We ran RPBE ΔSCF on r2SCAN+rVV10 geometries on a surface Cu atom (bonded to 9 Cu, and to Sb of the adsorbate; level with the adsorbate-free surface's top heavy atom; one of 2 alike) beside intact adsorbed Sb(NMe2)3 on pristine Cu(111) (θ = 1.14 nm⁻²) (remark: its lab check passed, but had no case like this) and found that its Cu 2p3/2 core-level binding energy relative to EF (calibrated against one experimental peak) is 932.79 eV and its Cu 2p3/2 core-level shift with respect to the substrate line is -0.02 eV.

We ran HSE06 on r2SCAN+rVV10 geometries on the tetragonal (P42/nmc) phase of HfO2 doped with Ag on 6.25% of cation sites, with 4.69% of the O sites vacant for charge compensation (fully relaxed Hf30Ag2O61 supercell, one special quasi-random structure) (remark: the same calculation in r2SCAN+rVV10 missed its lab check; the tetragonal cell is distorted, and is tetragonal only on average) and found that its total energy difference with respect to the polar Pca2_1 polymorph is -22.6 meV per formula unit.

We ran PBEsol (partly with r2SCAN force constants) + T-matrix and Boltzmann transport on Ru_{Al} in zinc-blende AlP in F-43m (q = +1, defect density 1×10²⁰ cm⁻³, without phonon-carrier scattering) (remark: the same calculation in r2SCAN missed its lab check on dopants that give free carriers) and found that its κL (300 K, defect mass perturbation only) is 42.7 W m-1 K-1.

When an H atom (of a hydroxyl; nearest O at 0.966 and 2.72 Å; its O has Zn at 2.07 Å (which has 3 O), In at 2.24 Å (6 O), Zn at 2.25 Å (5 O)) at interstitial H (charge -1; as a hydroxyl; nearest metals Zn at 2.6 Å, Zn at 2.7 Å, In at 2.7 Å, Ga at 3.0 Å and Zn at 3.2 Å) in amorphous In-Ga-Zn oxide (In:Ga:Zn = 2:1:2) is calculated with r²SCAN (remark: such values missed their lab check, which had only other elements; a learned potential made the glass; it may ionize in a larger cell; metals trap two of the electrons, and in HSE06 such forms are almost never as stable as charge +1; includes a lasting rearrangement of the glass), the C_Q(²H) is 0.306 MHz and the asymmetry parameter of the nuclear quadrupole interaction is 0.04.

We ran PBEsol on B randomly substituted for N in TiN in Fm-3m (12.0 defects per 100 lattice sites, i.e. 24% of the N sublattice) and found that its d_min(B–B) is 2.99 Å, its shortest B–N distance is 2.98 Å, its shortest B–Ti distance is 2.12 Å, its d_min(N–N) is 2.94 Å, its shortest N–Ti distance is 2.08 Å and its d_min(Ti–Ti) is 2.92 Å.

When a single Ta adatom on Ir(110) is calculated with PBEsol (remark: the same calculation in r2SCAN+rVV10 missed its lab check on metal adatoms), the Eb of the adatom relative to the free atom (negative = bound) is -9.884 eV.

We ran r2SCAN+rVV10 with HSE06 band edges on Ir on Cd's site in Mg3CdTe4 in P-43m (an ordered alloy) (remark: spin-orbit coupling matters here, and is left out; less sure for a partly filled d or f shell; a charge may not be stable; the host's gap may be too narrow) and found that its (2+/1+) CTL above the VBM is 0.28 eV and its (2+/1+) CTL below the CBM is 2.47 eV.

We ran ωB97M-V/SMD//B3LYP-D4 on the reaction SiH(SiH3)2-SiH3 + H2O (Si-Si cleavage, aqueous, Si cluster model) (no extra explicit H2O, [etchant] = 1 M, direct route, no adduct) (remark: this method missed its lab check) and found that its gas-phase electronic term ΔE‡_gas of the Gibbs energy of activation at 25 °C is 175.0 kJ/mol, its continuum solvation contribution to the Gibbs energy of activation at 25 °C is -24.4 kJ/mol, its ΔZPE term of the free-energy barrier ΔG‡ at 25 °C is 4.1 kJ/mol, its thermal correction to ΔH‡ at 25 °C (ZPE not included) is -2.8 kJ/mol and its −TΔS‡ at 25 °C is 28.5 kJ/mol.

We ran BEEF-vdW on rev-vdW-DF2 geometries on an ordered monolayer of the thiol C12H23F3S (R-SH → RS* + ½ H2, R = 12,12,12-trifluorododecyl) on clean (110) facet of NiAl (4.33 molecules/nm², 1 per cell) (remark: this kind of calculation missed its lab check; such changes were mostly too negative) and found that its Φ_coated − Φ_uncoated is -0.10 eV.

We ran r2SCAN ΔSCF on an O atom (neighbours In at 2.07 Å (which has 4 O), In at 2.16 Å (5 O), In at 2.20 Å (5 O), In at 2.30 Å (4 O); 2.46 Å from the defect) at an O vacancy holding two H (charge 0; as two H on metals; the missing O was bonded to 3 In; nearest metals In at 1.9 Å, In at 2.1 Å, In at 2.3 Å, In at 3.1 Å and Ga at 3.4 Å) in amorphous In-Ga-Zn oxide (In:Ga:Zn = 2:1:1) (remark: not checked against measurements; a learned potential made the glass) and found that its XPS chemical shift ΔEb of the O 1s level relative to its mean in the defect-free film is -0.01 eV.

When an O_{P}-H_{i} pair in zinc-blende InP in F-43m (charge +1, spin 1/2, about C3v symmetry, nucleus: P with 4 In at 2.54 to 2.56 Å, 3.98 Å from the atom with the most spin, mean of 3 alike) is calculated with r2SCAN on HSE06 geometries (remark: this charge is never the stable one), the spin-up minus spin-down electron count in the atom's Voronoi cell is 0.059 electrons.

When TiBr4* + H* → TiBr3* + HBr* on Al3Ti(110) (Al termination, precovered with 17.1 H per nm²) (supercell area of 1.4 nm²) is calculated with optB88-vdW//rev-vdW-DF2 (remark: the same calculation in rev-vdW-DF2 missed its lab check on clean surfaces' barriers; the barrier may be too high, as the path starts above the reactants' lowest state; the layer rearranges into a higher form than its reference, and a lower one may exist; the search may have missed a lower arrangement of the layer), the E_act vs. separately adsorbed reactants is 2.44 eV.

When interstitial Na in C in Fd-3m (charge -1, no free-carrier scattering) is calculated with r2SCAN + T-matrix and Boltzmann transport (remark: this method missed its lab check on dopants that give free carriers; rough, as it's largely extrapolated to long waves), the lattice thermal conductivity at 300 K for a defect concentration of 1 × 10²¹ cm⁻³ is 167 W m-1 K-1.

We ran HSE06 on a La_{Hf}-Ta_{Hf} pair in o-HfO2 in Pca21 (charge +1, spin 1/2, about C1 symmetry, nucleus: Hf with 7 O at 2.03 to 2.28 Å, 4.0 Å from the atom with the most spin) (remark: a lower, rearranged state exists; the electron may be partly the host's own; the isotropic part lacks core polarization) and found that its ¹⁷⁷Hf Fermi contact hyperfine interaction is 13.6 MHz and its ¹⁷⁷Hf anisotropic hyperfine parameter b (A∥ = a + 2b) is 4.99 MHz.

When Cu_{i} in zinc-blende CdTe (under the most favourable growth conditions for the dopant, Δμ_Cu = 0 eV relative to the elemental phase) is calculated with r2SCAN+rVV10 with HSE06 band edges + a hydrogenic model with r2SCAN's band mass (remark: a lower state may be missing; not checked against measurements), the defect formation energy ΔHD,q (q = 0, EF = EV) is 1.76 eV.

We ran r2SCAN on r2SCAN+rVV10 geometries on a free-standing (-111) slab of monoclinic (P21/c) Hf0.5Zr0.5O2 with 6 cation layers (Hf and Zr in alternate planes, with 2 H2O taken up on each face, doped with 1 Ti for Hf per 44 Å² cell, dopants in the outermost cation layer at the face with the higher vacuum level before doping) (remark: not checked against measurements) and found that its doping reaction energy (reactant: rutile TiO2, by-product: monoclinic HfO2) is 0.179 eV per Ti.